DFT results

crystal; symmetry; case; theory; remark; result
In3AlAs4; P-43m; In-site Sn, atomically ordered alloy, each species in equilibrium with its pure elemental phase; HSE06; not checked against measurements; "defect formation energy at mid-gap 0.36 eV; defect charge state q (E_F at midgap) 1 e; E_form at the VBM (q = +1) -0.15 eV"
bond-breaking step that turns adsorbed CH3CH(CH3)NCH2 into adsorbed CH3CH(CH3)NCH plus hydrogen adatom on Al/Ni-terminated NiAl(110); -; -; RPBE//rev-vdW-DF2; -; "forward barrier E_a,fwd, referenced to the adsorbed reactant 0.50 eV; E_TS − E(gas-phase reactant) 0.50 eV"
amorphous SiO2 with 4.1 OH per nm²; -; "reaction O-H* + Ru(dmbd)(CO)3 → O-Ru(CO)3(dmbd·H)* (Ru(dmbd)(CO)3 = tricarbonyl(2,3-dimethylbutadiene)ruthenium) at a full inhibitor layer of bis(dimethylamino)dimethylsilane (bound by SiMe2(NMe2)2 + H* → SiC4H12N* + C2H7N; 2.1 per nm²), 1.45 nm² cell"; HSE06-D3(BJ)//r²SCAN+rVV10; "not checked against measurements; one patch of a glass that a learned potential made; the slab has a lower form"; "E_TS relative to the separated reactants 2.12 eV; ΔE‡ (from the adsorbed state) 2.89 eV; reaction energy from the separated reactants to the adsorbed products 0.69 eV"
Mo/N-terminated β-Mo2N(001) with adsorbed CH3I; -; -; rev-vdW-DF2; -; "zero-point energy change on adsorption (ΔZPE) -0.02 eV; q_ads (Bader) -0.15 e; adsorbate-induced work function change, one adsorbate per 1.08 nm² -0.40 eV; wavenumber of the stiffest harmonic adsorbate mode 3110 1/cm"
gaseous SbHCl2⁺; -; doublet, rearranged, cation of: dichlorohydridoantimony; ωB97X-D3(BJ); -; zero point energy (ZPE) 0.264 eV
silicon dangling bond with two O back-bonds and one Si back-bond near the SiO2/Si(001) interface (model no. 2); -; 0.9 Å into the amorphous SiO2 from interface 1, total charge 0, reaction: Si• + HCl → Si-Cl + H; LC-ωPBE + transition-state theory with a kT/h prefactor; "one path at one site in one model; a route with other bond changes is lower; not checked against measurements"; "log10 k_f (k_f in s⁻¹, ZPE-corrected) at 125 °C 3.8; log10 k_f (k_f in s⁻¹, ZPE-corrected) at 400 °C 7.7; zero-point-corrected log10 of the reverse reaction rate in s⁻¹ at 125 °C 2.7; zero-point-corrected log10 of the reverse reaction rate in s⁻¹ at 400 °C 7.1"
amorphous InGaZnO_x (In/Ga/Zn molar ratio 4/2/3); -; "H atom (of a hydroxyl; nearest O at 0.967 and 2.31 Å; its O has Zn at 1.97 Å (which has 4 O), In at 2.11 Å (5 O)) at interstitial H (charge +1; as a hydroxyl; nearest metals Zn at 2.5 Å, In at 2.6 Å, Ga at 2.6 Å, In at 3.3 Å and Ga at 3.4 Å)"; LAK on r²SCAN geometries; "such values missed their lab check, which had only other elements; a learned potential made the glass; includes a lasting rearrangement of the glass"; "C_Q (e²qQ/h) of ²H 0.301 MHz; quadrupole asymmetry parameter η 0.03"
planar-constrained hexagonal h-GaN with 4.17% of the cations replaced by In; -; stress-free, Ga46In2N48 SQS supercell, one configuration; r2SCAN; not checked against measurements; "a lattice parameter 3.318 Å; c-axis lattice parameter 4.772 Å"